crystal & symmetry & system & theory & remark & result \\
\hline
moganite (SiO2) & C2/c & S on O's site, site 8f at 0.11 0.16 0.93 & r²SCAN with HSE06 band edges & further charges may be stable & zero-phonon line energy E_ZPL for capture of an electron by the defect with charge +1 6.03 eV; relaxation energy for electron capture in charge state +1 1.11 eV; mean energy of the phonons coupled to electron capture by a center of charge +1 84 meV; S (Huang–Rhys, lower bound) for e⁻ capture at q = +1 13.3; classical CC-diagram barrier to nonradiative electron trapping by a defect of charge +1 5.45 eV; E_em (radiative e⁻ capture, initial charge +1) 4.92 eV \\
C7H7NO5U & #2 & (01-1) facet, terminated by H (out of CH) over H, C, a half layer of C, H, C, O, C (out of CH) and HN & r²SCAN+rVV10 & - & E_surf 0.16 J m⁻² \\
AgInTeSe & #24 & V_Te^× defect, under tellurium-rich conditions & r²SCAN+rVV10 & - & unrelaxed defect formation energy 3.10 eV; Δμ_tot 0.0 μB \\
BiRu2O6 & #162 & (0001) facet, terminated by 3 O over 2 Ru & r²SCAN & - & electron work function 7.78 eV \\
ZrTi2Al4 & #139 & (100) facet, terminated by 2 Al over ZrTi2 & r²SCAN & - & electron work function 4.49 eV \\
HfSe3 & #11 & Cl_Se defect, 2e Wyckoff site, (x, y, z) = (0.74, 0.25, 0.45) & r²SCAN+rVV10 with HSE06 band edges & - & (0/+) donor level above the valence band 0.90 eV; (0/+) donor level below the conduction band 0.04 eV \\
AgTaO3 & R3c & (01-15) surface, ending in half a plane of AgO over O and Ta & r²SCAN & - & mean surface energy γ 1.04 J m⁻²; mean tensile surface stress averaged over in-plane directions 0.7 N/m \\
LaY7O12 & C2/c & (011) surface, ending in 3 O over 6 O & r²SCAN & - & filled surface-state level above E_v 0.47 eV; empty surface state depth below E_C 0.60 eV; directionally averaged tensile surface stress 0.8 N/m \\
BaAl2O4 & #19 & (001) facet, terminated by Al2O3 over Al2O3, from the bulk band edges & HSE06 & - & EA 1.97 eV \\
CaRh2Si2 & #139 & V_Si^× defect, under silicon-rich conditions & r²SCAN & - & unrelaxed defect formation energy 3.53 eV; Δμ_tot 0.0 μB \\
Ca2HfZrO6 & #14 & La_Ca defect & r²SCAN with HSE06 band edges & further charges may be stable & (0/+) donor level above the valence band 5.30 eV; (0/+) donor level below the conduction band 0.56 eV \\
Ag2Al2TeS3 & #5 & V_Te defect, in the growth limit that most favours this defect & r²SCAN with HSE06 band edges & - & defect formation energy at mid-gap 2.22 eV \\